Computed values

K3Ag2CeBr9 (P-3m1, no. 164) by r2SCAN+rVV10 → VB1–VB2 splitting 0.00 eV
Rb3NaTh3S8 (R-3m) by r2SCAN+rVV10 → VB1–VB2 splitting 0.00 eV